1. SnSi<sub>3</sub>O<sub>8</sub> [P2/m, No. 10], +1.6% equibiaxial strain in (001): GGA-PBEsol unit cell dimension a 4.379 Å, unit-cell parameter b 2.862 Å, unit-cell parameter c 8.637 Å, ρ 5.078 g/cm³, average nearest-neighbor distance ⟨d<sub>NN</sub>⟩ 1.814 Å, shortest Si–neighbor distance in the first coordination shell 1.781 Å